Calculated properties

| formula | space group | functional | remark | result |
|---|---|---|---|---|
| O3-NaScO2 | - | HSE06 hybrid DFT | doubtful: two programs disagree under PBEsol | calculated electronic band gap 5.84 eV |
| SrTiP2O8 | P-3m1 | LAK | - | formation energy per atom -3.00 eV per atom |